DFT results

Crystal, Symmetry, Case, Method, Remark, Mass-weighted structural difference ΔQ = (Σ m_i ΔR_i²)^½ between charge states +3 and +2 [amu^½ Å], Maximum ionic displacement between the +3 and +2 charge states [Å]
monoclinic HfO₂, P2₁/c, "Si–W defect pair (Si_{Hf}–W_{Hf}), total magnetic moment 1 μB for q = +3 and 0 μB for q = +2", HSE06, the same atoms are lower as another defect, 3.37, 0.25